First-principles data

Calculations on tetragonal Al₂Ti₄Sb (P4/nmm, no. 129) with r²SCAN yield a volume of 17 Å³/atom.
With r²SCAN, we obtain for the rhombohedral RhNaS₂ (10-14) surface (R-3m, no. 166) a surface energy of 0.6 J/m2.
With r²SCAN, we obtain for MnFe4As4 (I4/m) (remark: the magnetic order is undecided) a largest atomic moment of 3.42 μB, a magnetisation of 0.00 T, a size of the spin polarisation at Fermi level of 0.00 % and a lead of parallel spins over the best other order of -3 meV per magnetic atom.
Calculations on cubic Ti₃La₂O₉ (I23, no. 197) with r²SCAN yield a density of 5.03 g/cm³, an energy above competing phases of 103 meV/atom and a cohesive energy of 6.87 eV/atom.